Computed values

- Al₃Au₃Os₂ (space group P4/mmm): DFT (r2SCAN) intrinsic resistivity at 300 K 12.1 uOhm cm
- ZrInS₃Cl (space group P2₁/m): hybrid DFT (HSE06) calculated Eg^dir 2.06 eV
- ThAsSe (space group I4/mmm): r2SCAN+rVV10 width of the hyperbolic energy window 0.55 eV, chroma C* 8, CIELAB L* 64, a* 7, b* (yellowness/blueness) 3, minimum plasma energy over polarizations 1.20 eV
- OsV₂Ta (space group Fm3̄m): DFT (r2SCAN) ρ_calc 13.72 g cm⁻³, signed distance to the hull of all other phases (positive above) 88 meV/atom, atomization energy per atom 6.67 eV/atom, DOS at EF 0.43 per eV per atom